Si substituting for C close to the interface between SiO2 and 4H-SiC(11-20), 2.0 Å past interface 2 into 4H-SiC, position bonded to 4 silicon atoms by HSE06 hybrid DFT (remark: one site in one model; a metastable level; this method missed its lab check; includes rebonding) -> optical transition level for charge +1 → 0 above EV of 4H-SiC 1.48 eV, lattice relaxation energy following the vertical +1 → 0 transition 0.90 eV, optical transition level for charge 0 → +1 above EV of 4H-SiC 0.09 eV, lattice relaxation energy following the vertical 0 → +1 transition 0.49 eV, mass-weighted structural difference between the equilibrium geometries in charge states +1 and 0 3.6 amu^½ Å